Ac2Mg2O5 [Ima2] by r2SCAN+U -> energy of formation -3.35 eV/atom
potassium scandium oxide (KSc$_{3}$O$_{5}$) [P2$_{1}$/m] by r2SCAN+rVV10 -> energy of formation -3.50 eV/atom
CaO [P63/mmc] by r2SCAN -> energy of formation -3.18 eV/atom; vs experimental value: CaO (Fm-3m): formation enthalpy -635.09 kJ/mol
magnesium titanium gallium boride (MgTiGa$_{2}$B$_{3}$) [R-3m] by r2SCAN -> energy of formation -0.48 eV/atom
Tl$_{3}$In(SO$_{4}$)$_{4}$F$_{4}$ [P-1] by r2SCAN+rVV10 -> energy of formation -1.54 eV/atom
CsScTeSe [P21/m] by r2SCAN+rVV10 -> energy of formation -1.66 eV/atom
Na$_{3}$Dy$_{4}$CuPd$_{24}$O$_{32}$ [R3] by r2SCAN -> energy of formation -1.22 eV/atom
strontium lutetium oxide (Sr$_{3}$Lu$_{4}$O$_{9}$) [R3] by r2SCAN -> energy of formation -3.48 eV/atom